r²SCAN+rVV10 with HSE06 band edges gives orthorhombic Ni₃B(010) deposited on cubic AlP(110) (remark: this method failed a lab check: a barrier's change between two metals on one substrate) an electron barrier of 0.841 eV and a hole barrier of 1.42 eV.

r²SCAN+rVV10 with HSE06 band edges predicts that hexagonal NbSe₂(0001) deposited on cubic TiPtGe(110) (remark: this method failed a lab check: a barrier's change between two metals on one substrate) has an electron barrier of 0.830 eV and a hole barrier of 0.675 eV.

r²SCAN+rVV10 with HSE06 band edges gives the PtTe–ML GeS interface (remark: this method failed a lab check: a barrier's change between two contacts, against spectra) an electron barrier of 1.55 eV and a hole barrier of 0.852 eV.

r²SCAN+rVV10 with HSE06 band edges predicts that cubic Ca(111) deposited on orthorhombic LaYO₃(100), coincidence cell 2 (remark: this method failed a lab check: a barrier's change between two metals on one substrate) has an electron barrier of 1.54 eV and a hole barrier of 4.82 eV.

r²SCAN+rVV10 with HSE06 band edges gives cubic Al(100) deposited on rhombohedral Ba₃Nb₂O₈(01-12) (remark: this method failed a lab check: a barrier's change between two metals on one substrate) an electron barrier of 1.59 eV and a hole barrier of 4.60 eV.

r²SCAN+rVV10 with HSE06 band edges gives Ni(001) on ZrSiO4(101) (zircon structure) an electron barrier of 2.82 eV.

r²SCAN+rVV10 with HSE06 band edges predicts that tetragonal MnAl(201) deposited on hexagonal Li₃N(10-10) (remark: this method failed a lab check: a barrier's change between two metals on one substrate) has an electron barrier of 0.291 eV and a hole barrier of 1.72 eV.

r²SCAN+rVV10 with HSE06 band edges predicts that the Td-WTe₂–ML antimonene interface (remark: this method failed a lab check: a barrier's change between two contacts, against spectra) has an electron barrier of 1.32 eV and a hole barrier of 0.152 eV.

r²SCAN+rVV10 with HSE06 band edges gives cubic Al(111) deposited on tetragonal Ba₂ZnN₂(110), coincidence cell 4 (remark: this method failed a lab check: a barrier's change between two metals on one substrate) an electron barrier of 0.00164 eV and a hole barrier of 1.18 eV.

r²SCAN+rVV10 with HSE06 band edges predicts that orthorhombic TiSi(210) deposited on monoclinic TaON(100) (remark: this method failed a lab check: a barrier's change between two metals on one substrate) has an electron barrier of 0.342 eV and a hole barrier of 2.73 eV.

r²SCAN+rVV10 with HSE06 band edges predicts that a film of Ir(111) on CuAlO₂(01−12) has an electron barrier of 2.15 eV.

r²SCAN+rVV10 with HSE06 band edges predicts that tetragonal NbIr(100) deposited on tetragonal ZnSnP₂(110) (remark: this method failed a lab check: a barrier's change between two metals on one substrate) has an electron barrier of 0.942 eV and a hole barrier of 0.775 eV.

r²SCAN+rVV10 with HSE06 band edges gives tetragonal CuAl₂(110) deposited on SiC(110) (F-43m) (remark: this method failed a lab check: a barrier's change between two metals on one substrate) an electron barrier of 0.516 eV and a hole barrier of 1.71 eV.

r²SCAN with HSE06 band edges gives ZnS(001) with a Ru overlayer (remark: this method failed a lab check: a barrier's change between two contacts on one III–V crystal; this method failed a lab check: a barrier's change between two nitrides or other such compounds on Si or Ge) an electron barrier of 1.37 eV and a hole barrier of 1.99 eV.

r²SCAN+rVV10 with HSE06 band edges gives cubic Nb(111) deposited on trigonal La₂O₂S(0001) (remark: this method failed a lab check: a barrier's change between two metals on one substrate) an electron barrier of 0.884 eV and a hole barrier of 3.20 eV.

r²SCAN+rVV10 with HSE06 band edges predicts that the Au(111)–ML phosphorene interface (remark: this method failed a lab check: a barrier's change between two contacts, against spectra) has an electron barrier of 0.592 eV and a hole barrier of 0.926 eV.